Simulation summary

optB88-vdW//rev-vdW-DF2 gives Ru(dmpd)2 adsorbed on Ru(10-15) precovered with 5.9 O per nm² (1.69 nm² cell, dmpd: 2,4-dimethylpentadienyl) (remark: the same calculation in rev-vdW-DF2 missed its lab check on clean surfaces; the layer rearranges into a higher form than its reference, and a lower one may exist; an adsorbed state may be short-lived; the search may have missed a lower arrangement of the layer; it binds differently on the clean surface) an adsorption energy relative to that on the clean surface (positive = destabilized) of 1.71 eV.

HISS + one-dimensional multiphonon theory with HSE06 coupling predicts that the (Sn_In–V_In) defect complex in bixbyite In2O3 (on In bonded to 6 O at 2.18 Å on average and In bonded to 6 O at 2.19 Å on average, magnetization 1 μB per cell at charge -1 and 0 μB per cell at charge -2, not the lowest-energy form at charge -2) (remark: one charge is never the lowest (negative U); such values missed their lab check badly, and real capture can be far faster) has a direct MPE electron capture cross section at room temperature (initial charge -1) of 6.7e-17 cm².

LAK on r²SCAN geometries predicts that an O atom (bonded to 3 In and 1 Ga; 2.46 Å from the defect) at an O vacancy (charge +2; the missing O was bonded to 1 In, 1 Ga and 2 Zn; nearest metals Ga at 2.3 Å, Zn at 2.3 Å, Zn at 2.5 Å, In at 2.6 Å and Zn at 3.1 Å) in a-InGaZnO (In:Ga:Zn = 3:2:1) (remark: such values missed their lab check; a learned potential made the glass; the sign means little, as η is near 1) has a ¹⁷O QCC (C_Q) of 3.26 MHz.

binary-encounter-Bethe (BEB) theory on G0W0 levels//ωB97X-D3(BJ) predicts that gaseous SbH2(NiPr2) (name: (diisopropylamido)dihydridoantimony) (remark: not checked against measurements) has a rate coefficient for ionization by electron impact (Maxwell–Boltzmann distribution, k_BT_e = 2 eV) of 8.9e-16 m³/s, a rate coefficient for ionization by electron impact (Maxwell–Boltzmann distribution, k_BT_e = 3 eV) of 6.3e-15 m³/s, a rate coefficient for ionization by electron impact (Maxwell–Boltzmann distribution, k_BT_e = 5 eV) of 3.8e-14 m³/s and a rate coefficient for ionization by electron impact (Maxwell–Boltzmann distribution, k_BT_e = 10 eV) of 1.9e-13 m³/s.

r²SCAN+rVV10//rev-vdW-DF2 predicts that the reaction hfac* → CF2C(O)CHC(CF3)O* + F* on Al/Cu-terminated η2-CuAl(001) (axes b < c < a) (hfac: hexafluoroacetylacetonate) (remark: the same calculation in rev-vdW-DF2 missed its lab check; the top lies below the separated reactants or products) has an activation energy from the adsorbed reactant of -0.02 eV.

r²SCAN on HSE06 geometries predicts that the point defect Hg_Ge in tetragonal GeO2 (charge 0, spin 1, about D2h symmetry, nucleus: Ge with 6 O at 1.84 to 1.91 Å, 3.49 Å from the atom with the most spin, mean of 4 alike) (remark: the isotropic part lacks core polarization) has a ⁷³Ge Fermi contact hyperfine interaction of 0.49 MHz and an anisotropic ⁷³Ge hyperfine coupling constant b (A∥ = a + 2b) of -0.17 MHz.

binary-encounter-Bethe (BEB) theory on G0W0 levels//ωB97X-D3(BJ) predicts that gaseous P(OH)2 (name: dihydroxophosphorus) (remark: not checked against measurements) has a total electron ionization cross section at 50 eV of 6.85 Å², a total electron ionization cross section at 70 eV of 7.37 Å², a total electron ionization cross section at 100 eV of 7.31 Å², a total electron ionization cross section at 200 eV of 5.98 Å², a total electron ionization cross section at 500 eV of 3.60 Å² and a total electron ionization cross section at 1000 eV of 2.20 Å².

DFT-r2SCAN predicts that VN (space group Fm-3m) (fully relaxed (111)[11-2] shear deformation) (remark: in r2SCAN the structure is unstable, or nearly so, even before it's strained) has a length of the most stretched V–N bond at 0% shear strain of 2.050 angstrom, a length of the most stretched V–N bond at 1.4% shear strain of 2.055 angstrom, a length of the most stretched V–N bond at 3.5% shear strain of 2.064 angstrom, a length of the most stretched V–N bond at 7% shear strain of 2.080 angstrom, a length of the most stretched V–N bond at 10.5% shear strain of 2.096 angstrom and a length of the most stretched V–N bond at 14% shear strain of 2.112 angstrom.

r²SCAN on HSE06 geometries gives the point defect K_Ga in monoclinic Ga2O3 (charge +1, spin 3/2, on the Ga site with 4 O at a mean 1.84 Å, about C1 symmetry, nucleus: O with 2 Ga at 1.87 to 1.94 Å and 1 K at 2.35 Å, 3.84 Å from the atom with the most spin) (remark: a lower, rearranged state exists; in a test radical the isotropic part was over 25% off the all-electron value) an isotropic hyperfine parameter a for ¹⁷O of -36.3 MHz and a ¹⁷O anisotropic hfi parameter (A∥ − a)/2 of -35.1 MHz.

r²SCAN on HSE06 geometries predicts that the point defect Ir_Ti in rutile TiO2 (space group P4_2/mnm) (charge 0, spin 1/2, about C2h symmetry, nucleus: O with 2 Ti at 1.95 to 1.97 Å and 1 Ir at 1.98 Å, 1.98 Å from the atom with the most spin, mean of 2 alike) (remark: in a test radical the isotropic part was over 25% off the all-electron value) has an isotropic hyperfine parameter a for ¹⁷O of -9.16 MHz and a ¹⁷O anisotropic hfi parameter (A∥ − a)/2 of -11.4 MHz.

RPBE ΔSCF on r²SCAN+rVV10 geometries gives a surface Si atom (bonded to 4 Co and 2 Si, and to Ru of the adsorbate; 1.5 Å below the adsorbate-free surface's top heavy atom) beside reacted RuO4 (split into O3Ru (on Co and Si) and O (on Co and Si)) on bare CoSi2(111), ending in a Si-Co-Si trilayer (coverage 0.91 per nm²) (remark: its lab check passed, but had no case like this; other products may be lower) a Si 2p3/2 core-level binding energy relative to E_F (calibrated against one experimental peak) of 99.68 eV and a Si 2p3/2 core-level shift with respect to the substrate line of 0.18 eV.

DD-PBE0 gives F on O's site in amorphous Ga-Zn oxide (Ga:Zn = 1:2) (at an O site originally bonded to Ga at 1.89 Å, Zn at 1.96 Å, Zn at 2.01 Å, Zn at 2.02 Å) (remark: a learned potential made the glass; not checked against measurements; one site in one model) a Fermi level, counted upwards from the conduction band minimum, at which the ion takes two electrons and parts into a neutral O vacancy and a distant ion (charge +1) of -0.15 eV.

DFT-r2SCAN gives the (F_O–Zr_Al) defect complex in alpha-Al2O3 (lowest-energy configuration for each charge state) (remark: the supercell may bias an open shell's anisotropy; not checked against measurements) a ∂E^f/∂ε_biax, (001) plane, tensile ε > 0, q = +1, E_F = VBM of -252 meV/%, a strain derivative of the defect formation energy for uniaxial stress along [100] (tensile strain positive), charge state +1, E_F at the VBM, minimum over defect orientations of -127 meV/% and a formation energy change per unit tensile strain under [100] uniaxial stress, highest value over orientations, q = +1, E_F at the valence band maximum of -57 meV/%.

DFT-r2SCAN gives scandium-doped HfO2, antipolar orthorhombic phase (Pbca), 6.25% of cation sites doped, 1.56% of oxygen sites vacant as compensation (Hf30Sc2O63 SQS supercell, one configuration, matched to the polar phase's (111) plane at -2% biaxial strain, own lowest-energy orientation) (remark: not checked against measurements) a smallest pseudocubic lattice constant of 4.978 angstrom, an intermediate pseudocubic lattice parameter of 5.038 angstrom and a max(a_pc, b_pc, c_pc) of 5.196 angstrom.

PBEsol on HSE06 geometries gives the point defect Ag_Ga in zinc-blende GaAs (charge -1, spin 1/2, about C1 symmetry, nucleus: As with 4 Ga at 2.46 to 2.47 Å, 3.96 Å from the atom with the most spin) (remark: sensitive to the k-mesh; rough, as it's sensitive to the k-mesh) a C_Q(⁷⁵As) of -7.47 MHz.

DFT-PBEsol predicts that W60Si15N25 in the amorphous state (amorphized by a melt-quench cycle) (remark: a learned potential made the glass) has a shortest Si–Si distance of 2.39 angstrom, a closest Si···N contact of 1.79 angstrom, a closest Si···W contact of 2.36 angstrom, a shortest N–N distance of 2.38 angstrom, a closest N···W contact of 1.90 angstrom and a shortest W–W distance of 2.52 angstrom.

harmonic transition-state theory on rev-vdW-DF2 predicts that the reaction AlH(CH3)2* → Al(CH3)2* + H* on Al-terminated γ-TiAl(110) precovered with 7.3 Br per nm² (in-plane cell area 1.37 nm²) (remark: this method missed its lab check on clean surfaces' barriers; the surface itself rearranges; the layer has a lower arrangement that the search missed; the barrier may be too high, as the path starts above the reactants' lowest state; the saddle has no imaginary mode on a rigid slab; may include a further rebuilding of the surface) has a log10 k_f(200 °C) in s⁻¹ of 2.8, a log10 k_f(300 °C) in s⁻¹ of 4.5 and a log10 k_f(400 °C) in s⁻¹ of 5.6.

DFT-r2SCAN predicts that interstitial fluorine in amorphous indium gallium zinc oxide (In:Ga:Zn = 1:1:4) (q = -1, fluoride, d(F–Zn) = 2.12 Å, d(F–In) = 2.20 Å, 2.45 Å) (remark: a learned potential made the glass) has a highest harmonic LVM wavenumber of the defect in a rigid host of 337 cm-1 and a q_Bader of that F of -0.81 e.

DFT-PBEsol predicts that the band of the rock of GeH3 bonded to Si (mixed with the rock of GeH3 bonded to Ge; motion of the slab's own bonds; 2 modes per cell) at the reacting site after the step Ge2H6(g) → GeH3* + GeH3* (at the two atoms of one dimer (bare Si and bare Ge)) on otherwise H-covered Si(001)-2×1 (2.4 nm² cell) (remark: not checked against measurements; the product may have lower forms) has an IR intensity per cell with the field normal to the surface of 0.6 km/mol.

DFT (LDA) gives a perovskite SrHfO3 supercell of 8 formula units with 2 Sr replaced by Bi and another 1 Sr removed (lowest-energy ordering sampled, stress-free Pm structure, pseudocubic axes labeled so that a ≤ b ≤ c) (remark: the same calculation in r2SCAN+rVV10 missed its lab check; the cell is polar, so this may be a frozen ferroelectric's response) a soft-mode wavenumber along a of 61 cm-1, a soft-mode frequency along the b axis of 197 cm-1, a soft phonon frequency for polarization along c of 57 cm-1, a soft-mode fraction of the ionic dielectric constant along a of 0.13, a soft-mode dielectric strength normalised to the sum over all polar phonons (E ∥ b) of 0.14 and a proportion of the ionic dielectric response along c arising from the soft phonon of 0.18.

DFT (LDA) gives Sn-doped antipolar orthorhombic Pbca HfO2 with 6.25% of the cation sites occupied by Sn (Hf30Sn2O64 SQS supercell, one configuration, matched to the polar phase's (111) plane at 0% biaxial strain, own lowest-energy orientation) (remark: not checked against measurements) a smallest pseudocubic lattice constant of 4.960 angstrom, an intermediate pseudocubic lattice parameter of 5.003 angstrom and a max(a_pc, b_pc, c_pc) of 5.180 angstrom.

DFT-HSE06 gives Zr on Al's site in Ga3AlP4 (space group P-43m) (an ordered alloy) (remark: this method missed its lab check) a highest stable charge state of 1 e and a lowest stable charge state of -1 e.

PW6B95-D3(BJ)//ωB97X-D3(BJ) predicts that the gas-phase ligand exchange MoOCl4 + Al(N(CH3)2)3 → MoO(N(CH3)2)Cl3 + Al(N(CH3)2)2Cl (remark: not checked against measurements) has a Δ_rH(298 K) of -121.0 kJ mol⁻¹.

ωB97M-V/SMD//B3LYP-D4 with no outer waters gives the aqueous conversion of [Ga(C3H4N2)2(OH)(H2O)3]²⁺ (octahedral, singlet, ligand bound by 2 ring N, protonated at ring N ×2) to [Ga(C3H4N2)2(OH)(H2O)]²⁺ (tetrahedral, singlet, ligand bound by 2 ring N, protonated at ring N ×2) (balanced by liquid water; ligand, in any protonation state: imidazole) (remark: not checked against measurements) a ΔG⦵ at 25 °C of 12.1 kJ mol⁻¹.